Computed values

Within r²SCAN, a near-interface V_Ga for Si3N4 on polar-face Al0.25Ga0.75N (3.9 Å into the Al0.25Ga0.75N from interface 2 (N-face (000-1) Al0.25Ga0.75N against Si3N4), site bonded to 4 N) (remark: one site in one model; the defect moves or rebonds away from this site; not converged with the cell's size; the same calculation in HSE06 missed its lab check) is found to have a transition level above valence band of Al0.25Ga0.75N (-2/-3) of 2.11 eV.

Within HISS, interstitial H in amorphous Ga-Sn oxide (Ga:Sn = 1:1) (remark: a learned potential made the glass; not checked against measurements; leaves out levels buried in the valence band; some of its traps are shallow in r2SCAN, and may ionise in a larger cell) is found to have a standard deviation over sites of the filled Kohn-Sham defect level (charge -1, as a hydroxyl beside two trapped electrons) of 0.53 eV.

Within r2SCAN+rVV10, atomic N adsorbed on GaN(0001), with three F for every four top Ga atoms (θ = 0.95 nm⁻²) (remark: not checked against measurements; the slab has an unscreened polarization field; a bond of the surface opens) is found to have an adsorption energy (negative if bound) of -2.07 eV and an adsorption energy (against half a free N2 molecule) of 2.73 eV.

A surface Ga atom (bonded to 3 As, and to N of the adsorbate; 0.6 Å below the adsorbate-free surface's top heavy atom) beside intact adsorbed NH3 on clean (110) surface of In0.5Ga0.5As (θ = 0.69 nm⁻²) was studied in PBEsol ΔSCF on r2SCAN+rVV10 geometries (remark: its lab check passed, but had no case like this; the alloy is an ordered stand-in), where its core-level Ga 2p3/2 binding-energy shift (relative to the substrate's own line) equals 0.04 eV.

Within r²SCAN, an O atom (bonded to 3 In at 2.06 to 2.13 Å) in a-In-Zn-O (cation ratio In:Zn = 5:1) (quenched structure 6, no defects) (remark: such values missed their lab check; a learned potential made the glass) is found to have a quadrupole coupling C_Q of ¹⁷O of 3.83 MHz and a field-gradient asymmetry η of 0.17.

O-deficient site (V_O) with added H close to the a-HfO2/a-Al2O3 interface (0.1 Å deep in a-Al2O3, measured from interface 1) was studied in HSE (remark: one site in one model; the glass itself may hold the carrier; this method missed its lab check), where its transition level above valence band of amorphous HfO2 (+1/-1) equals 5.04 eV.

The reaction O(g) → O(surface) on O adsorbed on clean Ag(111), coverage 3.5 nm⁻² (lateral cell area of 0.86 nm²) was studied in RPBE//r2SCAN+rVV10 (remark: r2SCAN+rVV10 missed its lab check), where its mean reaction energy (from zero up to this coverage) equals -2.92 eV.

Within transition-state theory on HSE06-D3(BJ)//r2SCAN+rVV10 with a ωB97M-V cluster correction, the reaction N-SiH2(NMe2)* + NH3 → N-SiH2(NH2)* + HNMe2 (co-reactant's ligand exchange; following N-H* + SiH2(NMe2)2 → N-SiH2(NMe2)* + HNMe2; the grafted Si is bonded to one NH of the surface) on β-Si3N4(0001) with respective NH2 and NH surface densities of 6.0 and 6.0 nm⁻² (periodic cell with a 1.50 nm² cross section) (remark: r2SCAN+rVV10 missed its lab check on barriers) is found to have a log10 of the rate of crossing the barrier in s⁻¹ (from the gas at 1 Torr, per free site, 100 °C) of -14.7, a log10 of the rate of crossing the barrier in s⁻¹ (from the gas at 1 Torr, per free site, 200 °C) of -11.1, a log10 of the rate of crossing the barrier in s⁻¹ (from the gas at 1 Torr, per free site, 300 °C) of -8.8, a log10 of the rate of crossing the barrier in s⁻¹ (from the gas at 1 Torr, per free site, 400 °C) of -7.1, a log10 of the rate constant of crossing the barrier in s⁻¹ (from the adsorbed state, 100 °C) of -9.9 and a log10 of the rate constant of crossing the barrier in s⁻¹ (from the adsorbed state, 200 °C) of -5.8.

Within binary-encounter-Bethe (BEB) theory on G0W0 levels//ωB97X-D3(BJ), gaseous IrH (name: iridium monohydride) (remark: not checked against measurements) is found to have a peak total electron-impact ionization cross section of 8.66 Å² and an electron energy at the peak of the ionization cross section of 63 eV.

Within HSE, a carbon–carbon defect pair (C_B–C_B) in BN (F-43m) (charge -1, spin 1/2, about C1 symmetry, nucleus: B with 4 N at 1.49 to 1.59 Å, 2.81 Å from the atom with the most spin) (remark: this charge is never the stable one) is found to have a quadrupole coupling eQVzz/h of ¹¹B of -0.85 MHz, a field-gradient asymmetry η of 0.34, a net spin on the atom (in its Voronoi cell) of 0.004 electrons, a net s spin on the atom (in its PAW sphere) of -0.002 electrons and a net p spin on the atom (in its PAW sphere) of -0.003 electrons.

a shorted capacitor of polar (Pca21) Hf0.5Zr0.5O2 (001) between Ti-ended TiN(111) electrodes (8 cation planes thick, ordered alloy, rock-salt TiN strained to fit the film, abrupt single-domain model, polarization counted from cubic fluorite, polarized from bottom to top, with one added O atom between cation planes 3 and 4 from the bottom, one per 79 Å², neutral cell) was studied in r2SCAN+rVV10 (remark: not checked against measurements; the film became distorted at an interface), where its distance from the added O to the nearest Zr (after relaxation) equals 2.09 Å, its distance from the added O to the nearest O (after relaxation) equals 2.33 Å and its distance from the added O to the nearest Hf (after relaxation) equals 2.08 Å.

Ir solute atom at the [1-10]-axis Σ3 symmetric tilt CSL boundary on the (111) plane of bcc Mo (ground-state interstitial site, Γ = 1/0.69 atoms/nm²) was studied in r²SCAN (remark: this method missed its lab check), where its segregation energy from a substitutional site in bulk Mo (negative if bound) equals -0.28 eV.

γ-InSe (R3m) with 6.25 at.% of the Se sublattice occupied by As (1.1×10^21 cm^-3) (bulk van der Waals crystal, ordered neutral dopants on the site next to 3 In in the layer's lower half along z, lattice fixed at undoped-host r2SCAN+rVV10 values, 3m site, without spin-orbit coupling) was studied in LAK on r2SCAN+rVV10 geometries (remark: not checked against measurements; another form is close in energy, and other methods may prefer it), where its number of free holes per dopant equals 1.

A platinum–antimony defect pair (Pt_Si–Sb_Si) in diamond cubic Si (Fd-3m) (global-minimum configuration found for each charge state) was studied in HSE, where its relaxation volume (charge +1, Fermi level at the valence band top) equals 9.8 Å³, its relaxation volume (charge +1, Fermi level at the conduction band bottom) equals 6.9 Å³, its slope of the formation energy with tensile biaxial strain in the (001) plane (charge +1, Fermi level at the valence band top) equals -75 meV/%, its slope of the formation energy with tensile strain under uniaxial stress along [110] (charge +1, Fermi level at the valence band top, minimum over orientations) equals -96 meV/% and its slope of the formation energy with tensile strain under uniaxial stress along [110] (charge +1, Fermi level at the valence band top, maximum over orientations) equals 26 meV/%.

Within ωB97M-V/C-PCM//B3LYP-D4, the aqueous cleavage of the In-N bond of In(OH)F(H2O)-NHIn(OH)2(H2O) (a cluster model of InN) by F⁻ (3 further explicit waters, etchant at 1 mol/L, a path on which the metal first binds the new group) (remark: this method missed its lab check; includes the metal's uptake of water; the metal may hold too few waters; forms with a further bridge, which can be much lower, were left out) is found to have a Gibbs energy of the reactant complex relative to the separated reactants (25 °C) of -61.4 kJ/mol, a Gibbs energy of the first transition state relative to the separated reactants (In-F forms and In-O breaks, 25 °C) of -36.3 kJ/mol, a Gibbs energy of the intermediate relative to the separated reactants (with the bond whole and a new group other than water on the metal, 25 °C) of -72.5 kJ/mol and a Gibbs energy of the product complex relative to the separated reactants (25 °C) of -82.8 kJ/mol.

arsenic-substituted Al0.67Sc0.33N in the layered hexagonal structure held planar, with 4.17% of anion sites occupied by As (no applied stress, one SQS realization with cell contents Al32Sc16N46As2) was studied in HSE06 on r2SCAN+rVV10 geometries (remark: not checked against measurements), where its energy relative to the wurtzite phase equals 148.9 meV per formula unit.